First-principles data

We ran N12 on GeIn₄S₃ in I4/mmm and found that its mean atomic volume is 22 Å³/atom.